First-principles data

- Ta(NH2)Cp adsorbed on N-terminated ε-TaN(10-11): optB88-vdW//rev-vdW-DF2 (remark: the same calculation in rev-vdW-DF2 missed its lab check) reaction energy to form it from solid tantalum and gaseous CH4, NH3 and H2 2.30 eV
- CH3CCCCH3* on Mo(110): rev-vdW-DF2 (remark: this method missed its lab check) formation energy relative to CH4(g) and H2(g) 2.92 eV
- substitutional N on the O site in amorphous In-Ga-O (In:Ga = 3:1), on O site, pre-defect bond distances to Ga/In/In = 1.82/2.23/2.24 Å, E_C − E_F = 0, w.r.t. ½N2 and ½O2: HISS (remark: a learned potential made the glass; not checked against measurements, and a related check on crystals missed; a single hole may be bound too weakly; one site in one model) formation energy of the defect in the 0 charge state 4.53 eV
- AlBrI3 adsorbed on Al-terminated γ-TiAl(110): rev-vdW-DF2 (remark: this method missed its lab check) reaction energy to form it from solid aluminum and gaseous HBr, HI and H2 -5.94 eV
- Cl on O's site in amorphous InGaZnO4 of low density (4.75 g/cm³), at an O site originally bonded to Ga at 1.83 Å, Zn at 2.00 Å, In at 2.06 Å, Fermi level at the conduction band minimum, against ½Cl2 and ½O2: DD-PBE0 (remark: a learned potential made the glass; not checked against measurements; one site in one model) formation energy of the defect in the +1 charge state 2.37 eV
- RhCl(PF3) adsorbed on Rh(111) precovered with 2.0 CN per nm², 1.01 nm² cell: rev-vdW-DF2 (remark: this method missed its lab check on clean surfaces) formation energy (reference states: Rh(s), HCl(g), HF(g), PH3(g), H2(g)) -3.81 eV, change in adsorbate binding energy from the clean surface (positive = weakened, negative = strengthened) -0.61 eV
- Ru(Me-amd) adsorbed on Ru(10-11), Me-amd: N,N'-dimethylacetamidinate: optB88-vdW//rev-vdW-DF2 (remark: the same calculation in rev-vdW-DF2 missed its lab check) reaction energy to form it from solid ruthenium and gaseous CH4, NH3 and H2 3.09 eV
- SiCl2SiCl3 adsorbed on Si-terminated TiSi(210) (axes b < c < a): r2SCAN+rVV10//rev-vdW-DF2 (remark: the same calculation in rev-vdW-DF2 missed its lab check) E_f [HCl(g)/SiH4(g)/H2(g) reference] -6.11 eV